DFT results

Within r2SCAN, Ti3GeSi2 in Cmcm, #63 is found to have an average volume per atom of 15.1 Å^3/atom.
Within r2SCAN+rVV10, AuCsC8(001) in Pmmm, #47 is found to have a surface energy γ of 0.17 J m⁻².
Within r2SCAN+D4, the (02-21) surface of LiSbS2 in R-3 is found to have a surface energy γ of 0.36 J m⁻².
Within r2SCAN+rVV10, Mo30CsSb12P24 in Pmm2, #25 is found to have a ⟨γ⟩_Wulff of 0.40 J m⁻², a fractional area of the dominant set of symmetry-equivalent faces on the Wulff polyhedron of 84 %, a flatness of the Wulff polyhedron of 9.78, an elongation of the Wulff shape of 1.01 and a sphericity of the equilibrium crystal shape of 0.44.
Within HSE06, AlNaSi2N4 in Pc, #7 is found to have a theoretical bandgap energy of 4.81 eV.
MgY2SiO6 in P21/c, #14 was studied in HSE06, where its theoretical min. direct gap equals 7.50 eV and its theoretical E_g^SOC equals 7.39 eV.
Within HSE06, ZnMg2O3 in P-3m1, #164 is found to have a net magnetization of 0.00 μB/atom.
Within HSE06, Tl16La7UCl40 in Cm is found to have a theoretical E_g^SOC of 2.24 eV.